Calculated properties

| Compound | Space group | Case | Theory | Remark | Result |
|---|---|---|---|---|---|
| Si<sub>0.5</sub>Ge<sub>0.5</sub>(100)-2×1:H (one per dimer atom) + O (3.3 per nm²) | - | recoil ejection of SiHO from the surface, outward-normal kick to the whole SiHO group incl. shared ligands, 1 Si-Ge, 1 Si-O and 1 O-Si bonds to the surface, Si 1.36 Å below the highest atom, 1.22 nm² cell, 0 K | r2SCAN+rVV10 on r2SCAN geometries | not checked against measurements | unrelaxed binding energy of SiHO (cost of removal as a neutral unit, all atoms fixed) 9.87 eV |
| bare Au(111) | - | ordered monolayer of the amine C18H39N (R-NH2 → RNH2*, R = octadecyl), 4.58 molecules per nm², 1 per cell | optB88-vdW on rev-vdW-DF2 geometries | not checked against measurements; noisy by about 0.05 eV; without the herringbone reconstruction | work function Φ of the uncoated substrate 5.46 eV |
| surface decomposition of CH<sub>3</sub>CH<sub>2</sub>CHC* to CH<sub>3</sub>CHCHC* + H* on the Al termination of Ni<sub>2</sub>Al<sub>3</sub>(10-11) | - | - | RPBE//rev-vdW-DF2 | not checked against measurements | energy of reaction with all species adsorbed separately 0.00 eV |
| diamond cubic Si | Fd-3m | Au on Si's site next to interstitial Li, in its lowest form at each charge | DD-r2SCAN | the spin is unsure | relaxation volume in charge state +1 with the Fermi level at the valence band maximum 9.6 Å^3; relaxation volume in charge state +1 with the Fermi level at the conduction band minimum 6.9 Å^3; biaxial strain coefficient of the formation energy ((001) plane, tensile strain positive) in charge state +1, Fermi energy at the valence-band maximum -75 meV/%; strain derivative of the defect formation energy for uniaxial stress along [110] (tensile strain positive), charge state +1, E<sub>F</sub> at the VBM, minimum over defect orientations -37 meV/%; maximum strain derivative of the defect formation energy over orientations, uniaxial tension along [110], charge state +1, Fermi level at the VBM -33 meV/% |
| amorphous Ga-Zn oxide (Ga:Zn = 1:1) | - | Ga atom (bonded to 4 O; 3.38 Å from the defect) at an O vacancy (charge +2; the missing O was bonded to 1 Ga and 2 Zn; nearest metals Zn at 2.5 Å, Zn at 2.5 Å, Ga at 2.8 Å, Ga at 3.1 Å and Ga at 3.4 Å) | HSE06 on r2SCAN geometries | such values missed their lab check; a learned potential made the glass; includes a lasting rearrangement of the glass | ⁷¹Ga quadrupolar coupling constant C_Q 12.9 MHz |
| amorphous In-Ga-Zn oxide (In:Ga:Zn = 1:4:1) | - | O atom (bonded to 1 In, 1 Ga and 1 Zn; to 1 In, 1 Ga and 2 Zn without the defect; 1.99 Å from the defect) at an O vacancy (charge +2; the missing O was bonded to 1 In and 3 Ga; nearest metals Ga at 2.1 Å, Ga at 2.2 Å, Ga at 2.3 Å, In at 2.5 Å and Ga at 3.1 Å) | LAK on r2SCAN geometries | such values missed their lab check; a learned potential made the glass; includes a lasting rearrangement of the glass | electric quadrupole coupling constant C_Q of the O-17 nucleus 4.90 MHz |
| bare β-Ga2O3(010) | - | surface Ga atom (bonded to 3 O, and to N of the adsorbate; level with the adsorbate-free surface's top heavy atom; Ga-O 1.78 to 1.88 Å, Ga-adsorbate N 2.05 Å) beside reacted SiMe2(NMe2)2 (split into C4H12NSi (on Ga and O) and C2H6N (on Ga)), coverage 0.73 per nm² | r2SCAN on r2SCAN+rVV10 geometries | the surface is metastable, as it has a lower form; other products may be lower | ground-state q<sub>Bader</sub>(Ga) 1.83 e; Bader charge of Ga with the core hole (hole charge included) 2.19 e |
| Ta | Im-3m, No. 229 | Mg replacing Ta at a ⟨100⟩ dislocation of edge character, b = ⟨100⟩, line direction ⟨011⟩, slip plane (011), defect spacing of 9.3 Å along the line | PBEsol | - | Mg nearest-neighbour distance in bulk 2.90 Å; Löwdin charge of Mg in the bulk 1.20 e |
| wurtzite GaN | P6<sub>3</sub>mc, No. 186 | V<sub>Ga</sub>–Al<sub>Ga</sub> complex, total magnetic moment 3 μB for q = 0 and 2 μB for q = -1 | DD-r2SCAN | the spin is unsure | acceptor level (0/1−) above E<sub>v</sub> 1.68 eV; acceptor level (0/1−) below E<sub>c</sub> 2.01 eV |
| decomposition of surface-bound CH<sub>3</sub>CH<sub>2</sub>I to surface-bound CH<sub>3</sub>CHI and H on Mo(110) with 10.7 coadsorbed CO per nm² | - | supercell area of 1.12 nm² | optB88-vdW//rev-vdW-DF2 | the same calculation in rev-vdW-DF2 missed its lab check on clean surfaces' barriers; the clean surface's value is doubtful | ΔE<sub>a</sub>,app (covered − clean), with gas-phase reference states 2.25 eV |
| Mo2C | Pbcn | Ca migration by the vacancy mechanism, on Mo's site, paired with a vacancy of Mo, axes a < c < b | optB86b-vdW on r2SCAN geometries | the same calculation in r2SCAN missed its lab check | E<sub>a</sub> for diffusion at constant c<sub>v</sub> 2.43 eV |
| reaction Rh(MeCp)(chd)* + O* → Rh(cyclo[C(CH2)CHCHCHCH])(chd)* + OH* on Rh(100) | - | chd: 1,3-cyclohexadiene | rev-vdW-DF2 | - | breaking C-H bond distance at the TS 1.40 Å; hydrogen-oxygen distance in the activated complex (bond being formed) 1.42 Å; imaginary frequency of the transition state (magnitude, rigid slab) 1365 cm-1; q<sub>Bader</sub>(ads) at the TS -0.52 e; ZPVE correction to the forward barrier height -0.11 eV |
| 4H-SiC | P63mc | Nb on Si's site, 4H polytype, charge 0, spin 1/2, on the quasi-cubic site of Si, about C1 symmetry, nucleus: Si with 4 C at 1.86 to 1.89 Å, 3.21 Å from the atom with the most spin | r2SCAN on HSE06 geometries | not fully relaxed | spin density integrated over the atom's Voronoi cell 0.020 electrons |
| TiSi<sub>2</sub> | Fddd, No. 70 | Bi impurity, Δμ<sub>i</sub> ≤ 0 and vacancy E<sub>f</sub> ≥ 0 as the only bounds on the rich limits, no limits from other compounds | RPBE on r2SCAN geometries | the same calculation in r2SCAN missed its lab check | activation energy for Si-vacancy-mediated diffusion at equilibrium under Ti-rich conditions, referenced to the most stable site 1.98 eV; Si-rich equilibrium activation enthalpy of diffusion via V_Si, with its most stable site as the zero of energy 2.75 eV |
| a-InGaZnO (In:Ga:Zn = 5:1:6) | - | O atom (bonded to 1 In, 1 Ga and 1 Zn; 3.92 Å from the defect) at an O vacancy (charge 0; the missing O was bonded to 2 In and 2 Zn; nearest metals In at 1.7 Å, Zn at 1.7 Å, In at 2.4 Å, Zn at 2.7 Å and Zn at 3.1 Å) | r²SCAN | such values missed their lab check; a learned potential made the glass | electric quadrupole coupling constant C_Q of the O-17 nucleus 5.00 MHz; asymmetry parameter of the nuclear quadrupole interaction 0.40 |
| a-InGaZnO (In:Ga:Zn = 4:1:1) | - | O atom (bonded to 3 In and 1 Ga; 2.98 Å from the defect) at interstitial H (charge -1; as a hydroxyl; nearest metals In at 2.5 Å, In at 2.5 Å, Zn at 2.5 Å, In at 2.8 Å and In at 3.0 Å) | r²SCAN | such values missed their lab check; a learned potential made the glass; metals trap two of the electrons, and in HSE06 such forms are almost never as stable as charge +1; includes a lasting rearrangement of the glass | electric quadrupole coupling constant C_Q of the O-17 nucleus -2.26 MHz; asymmetry parameter of the nuclear quadrupole interaction 0.47 |
| breakdown of surface-bound CCHCHCHC to adsorbed CHCHC and CHC fragments on (010)-oriented ScSi (Sc/Si surface termination, unit cell edges c < a < b) | - | - | rev-vdW-DF2 | a much lower path may exist | r‡(C–C), breaking bond 1.95 Å; imaginary frequency of the transition state (magnitude, rigid slab) 289 cm-1; q<sub>Bader</sub>(ads) at the TS -3.60 e; ZPVE correction to the forward barrier height -0.13 eV |
| reaction MoH2Cp2* → MoHCp2* + H* on Si-terminated tetragonal MoSi2(112) precovered with 4.8 I per nm² | - | supercell area of 1.65 nm² | RPBE//rev-vdW-DF2 | the surface itself rearranges; the layer rearranges into a higher form than its reference, and a lower one may exist; the clean surface was searched harder than the layer | ΔE<sub>a</sub>,app (covered − clean), with gas-phase reference states 2.19 eV |
| HfO<sub>2</sub> | Pca2<sub>1</sub>, No. 29 | Zr<sub>Hf</sub>–Ta<sub>Hf</sub> complex, charge 0, spin 1/2, about C1 symmetry, nucleus: Ta with 7 O at 2.02 to 2.26 Å, part of the defect and with the most spin | HSE06 | transition-metal guests' couplings missed their lab check; much of the isotropic part may be the PAW potential's error; the PAW potential made test molecules' isotropic parts too large; the electron may be partly the host's own; the orbital term is left out, and may be large; the isotropic part lacks core polarization; in a test radical the isotropic part was over 25% off the all-electron value | ¹⁸¹Ta principal hyperfine constant of smallest magnitude -353 MHz; ¹⁸¹Ta principal hyperfine constant of second-largest magnitude -444 MHz; tantalum-181 principal hyperfine parameter of greatest magnitude -624 MHz |
| the gas-phase dissociative electron attachment e⁻ + Al(MeCp)Me2 → Al(MeCp)Me + CH3⁻ | - | - | CCSD(T)//ωB97X-D3(BJ) | not checked against measurements | E<sub>th</sub> (thermochemical, 0 K) 3.24 eV |
| α-cristobalite SiO2(101) with 4.9 single silanols per nm² | - | band of the Si-O stretch of OH bonded to Hf and Si (one mode per cell) at the reacting site after the step O-HfI3* + NH3 → O-HfI2(NH2)* + HI (earlier: HfI4 binds at O-H and loses I as HI), 1.6 nm² cell | rev-vdW-DF2 | such values missed their lab check in r2SCAN+rVV10; the product may have lower forms | harmonic frequency ω 797 cm-1 |
| the reaction CoCp(CO)2* → CoCp(CO)* + CO* on Si-terminated CoSi2(111) precovered with 3.4 (Cp) per nm² | - | 1.49 nm² cell | harmonic transition-state theory on RPBE//rev-vdW-DF2 | the barrier may be far too high, as the path may not begin at the reactant's lowest pose; the layer rearranges into a higher form than its reference, and a lower one may exist; the search may have missed a lower arrangement of the layer; may be too fast, as any rise to the separated fragments isn't counted | log10 γ (reaction probability per gas-phase collision with the surface, no blocking by the layer, 300 °C) -33.0 |
| Dy2O3 | Ia-3 | interstitial Co | DD-RSH-CAM | a lower state may be missing; less sure for a partly filled d or f shell; a charge may not be stable; the host's gap may be too wide; this method missed its lab check | donor level (1+/0) above E<sub>v</sub> 6.42 eV; donor level (1+/0) below E<sub>c</sub> 0.30 eV; acceptor level (0/1−) above E<sub>v</sub> 6.58 eV; acceptor level (0/1−) below E<sub>c</sub> 0.15 eV |
| Ge (Fd-3m) doped with 1.56 at.% substitutional Ti (6.8×10²⁰ cm⁻³) | - | regularly spaced neutral dopants, constrained to the pristine r2SCAN cell, no SO coupling, CBM assigned to the L point | r²SCAN | not checked against measurements | energy of the zone-centre electron valley measured from the conduction-band edge, without doping -0.062 eV; change in Γ-valley energy upon doping, measured from the conduction band edge 0.007 eV; energy of the Δ valley (0.81 of the way from Γ to X) above the conduction band minimum in the undoped host 0.346 eV |
| gas-phase dissociative ionization e⁻ + Nb(O)H(OiPr)2 → Nb(O)H(OiPr)⁺ (rearranged) + OiPr + 2 e⁻ | - | - | r2SCAN-D4//ωB97X-D3(BJ) | not checked against measurements; a ground state's spin is unsure | E<sub>th</sub> (thermochemical, 0 K) 12.29 eV |
| AlV<sub>2</sub>C | P6<sub>3</sub>/mmc, No. 194 | V_Al–N complex, 2 Al and 2 V around the nitrogen atom | r²SCAN | - | energy quantum of the softest of the three localised nitrogen vibrations with the host held fixed 52 meV; second-lowest of the three local vibrational mode energies of N (host atoms fixed) 54 meV; ħω_max of the three N modes (fixed host) 74 meV |
| hydroxylated wurtzite ZnO(0001), with 5.6 bridging OH per nm² | - | ordered monolayer of the aminosilane C12H29NSi (O-H* + R-SiMe2(NMe2) → O-SiMe2R* + HNMe2, R = octyl), 2.77 molecules/nm², 1 per cell | r2SCAN+rVV10 on rev-vdW-DF2 geometries | not checked against measurements; the polar slab has an unscreened field | grafting energy per molecule from the vapour onto the ungrafted surface (favourable when negative) -1.42 eV |
| adsorbate-free Cu (111) facet | - | C atom (bonded to 2 H and 2 C; one of 2 alike) of intact adsorbed trimethyl(pyrrolidino)silane, coverage = 0.67/nm2 | PBEsol ΔSCF on r2SCAN+rVV10 geometries | not checked against measurements | core-level C 1s binding-energy shift (relative to C bonded to 2 H and 2 C in gaseous SiMe3(NC4H8), after adding the adsorbate-free surface's work function) -0.87 eV |
| cubic Y2O3 | Ia-3 | Ca on Y's site next to Hf on Y's site, charge -1, spin 1/2, on the Y site with 6 O at a mean 2.28 Å and the Y site with 6 O at a mean 2.28 Å, about C1 symmetry, nucleus: Y with 6 O at 2.27 to 2.35 Å, with the most spin | DD-PBE0 on HSE06 geometries | hardly checked against measurements for such a metal; the orbital term is left out, and may be large; the isotropic part lacks core polarization | isotropic part of the ⁸⁹Y hyperfine tensor -45.5 MHz; Y-89 axial HFCC b (A∥ = a<sub>iso</sub> + 2b) -2.12 MHz |
| Ge(111), with one H on each top Ge atom | - | etch step (*Ge)2GeCl2 + HCl(g) → (*Ge)GeCl3 + *GeH (HCl breaking the Ge-Ge back bond; once the site has reacted with 1 HCl), 1.25 nm² cell | HSE06-D3(BJ)//r2SCAN+rVV10 with a ωB97M-V cluster correction | r2SCAN+rVV10 missed its lab check on barriers | E<sub>act</sub> (adsorbed reactants → TS) 2.22 eV; E<sub>TS</sub> (relative to separated reactants) 1.97 eV; activation energy of the reverse reaction 1.97 eV |
| α-Al<sub>2</sub>O<sub>3</sub> | - | Cr<sub>Al</sub> center, charge +2, spin 1/2, about C1 symmetry, nucleus: Cr with 6 O at 1.68 to 1.98 Å, part of the defect and with the most spin | r2SCAN on HSE06 geometries | not checked against measurements | C<sub>Q</sub>(⁵³Cr) -26.7 MHz |
| SiH<sub>2</sub>Cl<sub>2</sub> on Co/Si-terminated CoSi(100) in the presence of preadsorbed CO (3.4 × 10¹⁴ cm⁻²) | - | supercell area of 1.17 nm² | rev-vdW-DF2 | this method missed its lab check on clean surfaces | ΔE<sub>ads</sub> (negative for stable adsorption) -1.76 eV |